Computed values

[r²SCAN+rVV10] NbAsSe3 in Pnma: resistivity × MFP, worst axis = 314 ×10⁻¹⁶ Ω m²
[r²SCAN] As1 Sb1 Sc2 Zr2 in I4mm: resistivity × MFP, worst axis = 32.7 ×10⁻¹⁶ Ω m²
[r²SCAN] Cu3 Hf2 Sc3 in Immm: resistivity × MFP, worst axis = 17.8 ×10⁻¹⁶ Ω m²
[r²SCAN] Ag14 Cu1 Ge1 in Amm2: resistivity × MFP, worst axis = 13.8 ×10⁻¹⁶ Ω m²
[r²SCAN] Au3 Cu2 Pd7 in Fmmm: resistivity × MFP, worst axis = 14.9 ×10⁻¹⁶ Ω m²
[r²SCAN] As1 Au1 La1 in P63/mmc: resistivity × MFP, worst axis = 284 ×10⁻¹⁶ Ω m²
[r²SCAN] Ni2S in C2/c: resistivity × MFP, worst axis = 28.1 ×10⁻¹⁶ Ω m²
[r²SCAN] Cu1 Mn1 Sb2 in Amm2: resistivity × MFP, worst axis = 10.3 ×10⁻¹⁶ Ω m², current spin polarisation P = 26 %
[r²SCAN] Ni1 Pt4 Si3 Sr2 in P-4m2: resistivity × MFP, worst axis = 51.9 ×10⁻¹⁶ Ω m²
[r²SCAN] Ba1 Cu2 Mg5 in Immm: resistivity × MFP, worst axis = 16.0 ×10⁻¹⁶ Ω m²
[r²SCAN] La2CuZn3Ga4 in P-4m2: resistivity × MFP, worst axis = 22.3 ×10⁻¹⁶ Ω m²
[r²SCAN] In1 La2 Zn5 in Cmcm: resistivity × MFP, worst axis = 31.8 ×10⁻¹⁶ Ω m²
[r²SCAN] Co2 Ni1 W1 in I4/mmm: resistivity × MFP, worst axis = 15.0 ×10⁻¹⁶ Ω m²
[r²SCAN] Dy2 Ga9 Ru3 in Cmcm: resistivity × MFP, worst axis = 31.3 ×10⁻¹⁶ Ω m²
[r²SCAN] Au7 Ca2 Cu1 in P-4m2: resistivity × MFP, worst axis = 22.7 ×10⁻¹⁶ Ω m²
[r²SCAN] B1 Pt3 Rh1 in Immm: resistivity × MFP, worst axis = 8.91 ×10⁻¹⁶ Ω m²
[r²SCAN] La4ScGa5 in P4/mmm: resistivity × MFP, worst axis = 50.0 ×10⁻¹⁶ Ω m²
[r²SCAN] As4 Co6 Hf1 in P-6m2: resistivity × MFP, worst axis = 74.6 ×10⁻¹⁶ Ω m²
[r²SCAN] Al8 Mg3 Y1 in P3m1: resistivity × MFP, worst axis = 26.3 ×10⁻¹⁶ Ω m²
[r²SCAN] La4PtSn in P21/m: resistivity × MFP, worst axis = 52.5 ×10⁻¹⁶ Ω m²
[r²SCAN] Sr2AgGe3 in Fmmm: resistivity × MFP, worst axis = 146 ×10⁻¹⁶ Ω m²
[r²SCAN] Ga1 N1 Ti1 V1 in P-3m1: resistivity × MFP, worst axis = 37.5 ×10⁻¹⁶ Ω m²
[r²SCAN] La1 Mg11 Rh1 in C2/m: resistivity × MFP, worst axis = 20.1 ×10⁻¹⁶ Ω m²
[r²SCAN] Sr4Ag9In13 in P-6m2: resistivity × MFP, worst axis = 32.6 ×10⁻¹⁶ Ω m²